First-principles data

RPBE predicts that a nanosheet of GeSb2Se2Te2 (biaxial in-plane strain ε = -1.5%) has a hole mass (harmonic mean over directions) of 0.351 m_e. PW91 gives zirconium(IV) silicate (ZrSiO4) (Cmmm) a hole mass (harmonic mean over directions) of 1.759 m_e. DFT-LDA predicts that ordered Zr0.5Ti0.5O2 (I41/amd) (+0.5% (100) biaxial strain) has a hole mass (harmonic mean over directions) of 2.946 m_e. DFT (PBE) predicts that BaGa2ZrO6 (barium gallium zirconium oxide) (P4/mmm) (at the lattice parameters of BaAl2ZrO6) has a hole mass (harmonic mean over directions) of 1.049 m_e. DFT (PBE) gives Hf3Ge3N8 (R3) (remark: doubtful) a hole mass (harmonic mean over directions) of 1.711 m_e. DFT (PBE) gives Na3BrI2 (P-3m1) a hole mass (harmonic mean over directions) of 0.894 m_e. r2SCAN+D3(BJ) gives La2GeBr2 (R-3m) (at the lattice parameters of La2GeI2) (remark: doubtful) a hole mass (harmonic mean over directions) of 1.060 m_e. r2SCAN meta-GGA predicts that KBi2TaO6 (potassium bismuth tantalum oxide) (P4mm) (remark: doubtful) has a hole mass (harmonic mean over directions) of 1.394 m_e. DFT-LDA predicts that In2Al2PAs3 (R3m) has a hole mass (harmonic mean over directions) of 0.132 m_e. DFT-LDA gives cassiterite (tin(IV) oxide) (+1.5% biaxial (110) strain at constant perpendicular cell length) a hole mass (harmonic mean over directions) of 1.415 m_e, an energy relative to the unstrained cell of 8.997 meV/atom and a mean in-plane stress, positive in tension of 7.573 GPa. optB88-vdW gives AgBiNF (P3m1) a hole mass (harmonic mean over directions) of 1.073 m_e. PBE+D3(BJ) predicts that ordered WS1.5Te0.5 (Imm2) has a hole mass (harmonic mean over directions) of 1.507 m_e. PBE+D3(BJ) gives AgAuBr2 (silver gold bromide) (P3m1) (at the lattice parameters of AgAuI2) (remark: doubtful) a hole mass (harmonic mean over directions) of 4.956 m_e. DFT (PBEsol) predicts that YIn5N6 (yttrium indium nitride) (P2/m) (at the lattice parameters of YSc5N6) (remark: doubtful) has a hole mass (harmonic mean over directions) of 0.414 m_e. DFT-LDA gives SnHfO3 (tin hafnium oxide) (R-3) (-1.5% (0001) biaxial strain) a hole mass (harmonic mean over directions) of 0.517 m_e, an energy relative to the unstrained cell of 4.675 meV/atom and a mean in-plane stress, positive in tension of -3.170 GPa. PBE+D3(BJ) predicts that InGa2P3 (indium gallium phosphide) (R3) has a hole mass (harmonic mean over directions) of 0.224 m_e. DFT (PBE) gives ordered Sc0.5In0.5N (Cm) (uniaxial strain ε = -3.6% along [100]) a hole mass (harmonic mean over directions) of 0.930 m_e. PBE+D3(BJ) predicts that SbSeI (Pnma) (+1% uniaxial strain along [100]) (remark: doubtful) has a hole mass (harmonic mean over directions) of 0.619 m_e. r2SCAN meta-GGA gives Sr2MgWO6 (P4/mcc) (remark: doubtful) a hole mass (harmonic mean over directions) of 1.654 m_e. rev-vdW-DF2 predicts that ordered GaSe0.75S0.25 (P3m1) has a hole mass (harmonic mean over directions) of 0.233 m_e. BLYP predicts that SrHfSi3O9 (P-6c2) has a hole mass (harmonic mean over directions) of 2.748 m_e. GLLB-SC predicts that Ge2SiN4 (Cc) (+3% biaxial strain in the (100) plane) (remark: doubtful) has a hole mass (harmonic mean over directions) of 1.575 m_e. DFT (PBEsol) predicts that caesium azide (CsN3) (P4/mmm) has a hole mass (harmonic mean over directions) of 2.037 m_e, a shear modulus (Hill average) of 5.41 GPa, a Young's modulus (Hill average) of 14.76 GPa, an elastic constant C11 of 29.38 GPa and an elastic constant C12 of 8.18 GPa. revTPSS gives RbPbI2Br (Pmmm) (at 1.5 GPa) a hole mass (harmonic mean over directions) of 0.369 m_e.